Calculated properties

Formula; Space group; System; Theory; Remark; Result
amorphous oxide with a metal composition of In:Ga:Zn = 1:3:2; -; "In atom (bonded to 5 O; to 6 O without the defect; 2.22 Å from the defect) at an O vacancy (charge +2; the missing O was bonded to 2 In and 1 Zn; nearest metals In at 2.2 Å, In at 2.5 Å, Zn at 2.7 Å, Ga at 3.4 Å and Ga at 3.5 Å)"; LAK on r2SCAN geometries; "such values missed their lab check, which had only other elements; a learned potential made the glass; includes a lasting rearrangement of the glass"; QCC C_Q for In-115 201 MHz
gas-phase ion-pair formation e⁻ + 4-MeC6H4NH2 → C6H6N⁺ (SMILES Nc1cc[c]cc1) + CH3⁻ + e⁻; -; parent molecule: 4-methylaniline; ωB97M-V//ωB97X-D3(BJ); not checked against measurements; 0 K thermochemical threshold energy 11.97 eV
rutile cell of 8 TiO2 formula units with 2 Ti replaced with Ga and 1 O atom removed; -; lowest arrangement found, (110) film clamped to the lattice of IrO2, space group P1, the ideal rutile cell's axes a ≤ b; LDA; "the same calculation in PBEsol on the r2SCAN+rVV10 structure missed its lab check; for one orientation of the dopants"; "high-frequency dielectric constant along a 6.10; bb component of the electronic dielectric tensor 6.33; high-frequency relative permittivity parallel to the c axis 7.01"
a-HfO2; -; one H2 molecule; transition-state theory on r2SCAN+rVV10; "not checked against measurements; a learned potential made the glass; for the intact gas, which may also react with the glass; uncertain by an order of magnitude or more; a real film may be far more permeable; in some cells the gas reacts beyond the saddle, or a lower path may be missing"; "dilute-gas permeability at 25 °C (log10 of the value in mol/(m s Pa), median of 5 cells) -49.3; dilute-gas permeability at 200 °C (log10 of the value in mol/(m s Pa), median of 5 cells) -36.2; dilute-gas permeability at 400 °C (log10 of the value in mol/(m s Pa), median of 5 cells) -29.6"
Cu2O(100) with 5.6 bridging OH/nm² (model of native copper oxide); -; reaction O-H* + Hf(NEtMe)4 → O-Hf(NEtMe)3* + HNEtMe (Hf(NEtMe)4 = tetrakis(ethylmethylamido)hafnium), 1.43 nm² cell; r2SCAN+rVV10; -; length of the new Hf-O bond in the product 1.97 Å
adsorbate-free Co (0001) facet; -; "C atom (in CH3; bonded to 3 H, and to 3 Co of the surface) of reacted SiMe3Cl (split into C2H6Si (on Co), CH3 (on Co) and Cl (on Co)), coverage 1.19 per nm²"; PBEsol ΔSCF on r2SCAN+rVV10 geometries; "not checked against measurements; other products may be lower"; C 1s CLS (reference: C bonded to 3 H and Si in gaseous SiMe3Cl, adsorbate-free surface WF added) -1.10 eV
an O vacancy near the interface of SiO2 on Si(111); -; 1.0 Å into the amorphous SiO2 from interface 2, at a site bonded to 2 Si; HSE; "one site in one model; one charge is only metastable; not converged with the cell's size; this method missed its lab check"; "vertical CTL (+2 → +1) referenced to the Si VBM 0.19 eV; structural relaxation energy after vertical charging, q = +2 to q = +1 0.25 eV; ΔQ = (Σ mi ΔR_i²)^½ between charge states +2 and +1 2.4 amu^½ Å"
NiAl(110) (clean surface); -; "C atom (in a molecule with no bond to the surface; bonded to 2 H and 2 C; one of 2 alike) of intact adsorbed Ru(EtCp)2, coverage 1.08 per nm²"; RPBE ΔSCF on r2SCAN+rVV10 geometries; "not checked against measurements; the hole is probably overscreened in this small cell"; core-level C 1s binding-energy shift (relative to C bonded to 2 H and 2 C in gaseous Ru(EtCp)2, after adding the adsorbate-free surface's work function) -0.40 eV
amorphous oxide with a metal composition of In:Ga:Zn = 1:3:6; -; "O atom (neighbours Ga at 1.79 Å (which has 4 O), Zn at 1.89 Å (4 O), Zn at 1.92 Å (3 O); 2.54 Å from the defect) at interstitial H (charge -1; as H on metal; nearest metals Zn at 1.7 Å, Zn at 1.7 Å, Ga at 2.6 Å, Zn at 2.7 Å and Ga at 3.0 Å)"; LAK on r2SCAN geometries; "such values missed their lab check; a learned potential made the glass; usually not the lowest form at this charge"; "C_Q (e²qQ/h) of ¹⁷O 3.39 MHz; asymmetry ηQ of the quadrupole coupling tensor 0.77"
C_N at the 180° domain wall parallel to (21-30) in hexagonal wurtzite AlN; -; an IDB* with a kink every 2½ cells, whose step moves those kinks, charge -1, one defect per 123 Å² of wall; r2SCAN+rVV10; -; "shortest C bond length at the most stable site at the domain wall 1.87 Å; QB(C), lowest-energy site at the wall -3.10 e; shortest bond length of C in the energetically favored domain 1.88 Å; Bader charge of C in its preferred domain -3.09 e"
gas-phase negative ion formation via e⁻ + TeF2 → TeF + F⁻; -; -; PBE0-D3(BJ)//ωB97X-D3(BJ); not checked against measurements; 0 K thermochemical threshold energy 0.32 eV
N substituting for O at the 180° domain wall on (100) in ferroelectric orthorhombic (Pca2_1) Hf0.5Zr0.5O2; -; with the tetragonal pattern kept and the polar layers in register, cations ordered in planes that alternate along c, charge -1, defect at (0.25, 0.25, 0.25) of the non-polar parent's cell, 4-fold O site, one defect per 51 Å² of wall; LDA on r2SCAN+rVV10 geometries; "not checked against measurements; uncorrected for its images' field, which can attract the wall"; absolute domain-to-domain energy difference of the defect 0.017 eV
zincblende SiGe; F-43m; substitutional vanadium impurity at the silicon site, an ordered alloy, in its lowest form at each charge; HSE; not checked against measurements; isotropic elastic dipole in charge state -1 with the Fermi level at the VBM (positive for lattice expansion) 3.9 eV
Ru; P6_3/mmc; single vacancy (Vac(Ru)); LAK + defect scattering theory; -; Tr(Δρ0)/(3c) (c → 0) 7.07 μΩ cm per at.%
In-Ga-O in the amorphous phase (In:Ga at. ratio 3:1); -; "O atom (bonded to 2 In and 2 Ga; to 2 In and 1 Ga without the defect; 2.46 Å from the defect) at an O vacancy holding one H (charge -1; as H on metal; the missing O was bonded to 1 In and 2 Ga; nearest metals Ga at 1.7 Å, Ga at 1.9 Å, In at 2.0 Å, In at 3.2 Å and Ga at 3.2 Å)"; r²SCAN; "not checked against measurements; a learned potential made the glass; it may ionize in a larger cell; metals trap two of the electrons, and in HSE06 such forms are almost never as stable as charge +1; without the cell's charged background, about 0.2 eV higher per unit of positive charge; with the core hole its sign may differ"; "O 1s BE shift (initial state only) vs. mean O BE of the defect-free film 0.22 eV; initial-state chemical shift of the O 1s XPS binding energy from the same atom's defect-free value 0.32 eV"
beta-Ga2O3; C2/m; substitutional tungsten impurity at the gallium site (W(Ga)), on the 4i site with 6 O neighbours at a mean 2.00 Å, with chemical potentials relative to the elements of 0 eV for W and 0 eV for Ga; r2SCAN with HSE06 band edges; not checked against measurements; "charge-state +2 formation energy (EF at the VB maximum) -4.47 eV; charge-state +1 formation energy (EF at the VB maximum) -1.47 eV; charge-state 0 formation energy (EF at the VB maximum) 2.53 eV; formation energy with the Fermi level at midgap -0.27 eV"
neutral Ti atom interacting with a neutral Ag atom in vacuum; -; lowest electronic state found, head-on collision, by centre-of-mass energy; scalar-relativistic LDA; not checked against measurements; "distance of closest approach at 1000 eV 0.597 Å; distance of closest approach at 3000 eV 0.4118 Å"
TiSi2; Fddd; titanium self-interstitial (Ti(i)), with a the shortest axis and c the longest; r2SCAN + dilute-defect thermodynamics; "not checked against measurements; a host atom left its site as it relaxed"; effective defect formation energy in the stoichiometric compound at low temperature 3.81 eV
CF3CHO* → CF3CO* + H* on Ir(211); -; -; rev-vdW-DF2; this method missed its lab check; "activation energy from the adsorbed reactant 0.26 eV; ETS − E(gas-phase reactant) -1.63 eV"
In-doped layered hexagonal GaN (33.3% of cation sites, layers held flat); -; clamped to the wurtzite phase's (0001) plane at 0% biaxial strain, one quasi-random Ga32In16N48 cell; r2SCAN+rVV10; the same calculation in HSE06 missed its lab check; calculated electronic band gap (counting any defect levels) 1.60 eV
gas-phase negative ion formation via e⁻ + ZrF4(NH3) → ZrF3(NH3) + F⁻; -; -; ωB97M-V//ωB97X-D3(BJ); not checked against measurements; 0 K thermochemical threshold energy 3.44 eV
amorphous oxide with a metal composition of In:Ga:Zn = 2:1:2; -; "O atom (bonded to 1 In, 1 Ga and 1 Zn; 2.99 Å from the defect) at interstitial H (charge +1; as a hydroxyl; nearest metals Ga at 2.3 Å, Zn at 2.4 Å, Ga at 2.5 Å, Ga at 2.9 Å and In at 3.3 Å)"; r²SCAN; "such values missed their lab check; a learned potential made the glass; includes a lasting rearrangement of the glass; the sign means little, as η is near 1"; "C_Q (e²qQ/h) of ¹⁷O -3.10 MHz; asymmetry ηQ of the quadrupole coupling tensor 0.94"
bare W(110) versus amorphous Si3N4 with 4.3 NH2 and 4.3 NH per nm²; -; "initial uptake of MoOF4 after the inhibitor (dimethylamino)trimethylsilane (100 Pa; a layer with a one-molecule gap in each cell wherever it stays), precursor at 10 Pa"; transition-state theory on rev-vdW-DF2//r2SCAN+rVV10 (no better than guessing on published processes); "this method missed its lab check on sticking probabilities; first steps on ideal surfaces, not a film's selectivity; one patch of a glass that a learned potential made; the slab has a lower form; this approach missed its lab check on selectivity; uptake on W(110) may be too high"; "log10 of the ratio of the uptake rate on W(110) to that on Si3N4 at 250 °C 0.0; log10 of the ratio of the uptake rate on W(110) to that on Si3N4 at 400 °C 0.1; log10 of the ratio of the uptake rate on W(110) to that on Si3N4 at 550 °C 0.2"
gas-phase reaction SiCl3N(C(CH3)(NCH(CH3)2))(CH(CH3)2) → SiCl3NHCH(CH3)2 + CH3CH(CH3)NCCH2; -; -; r2SCAN+rVV10//PBE0-D3(BJ); not checked against measurements; ΔrH(298 K) 138.4 kJ/mol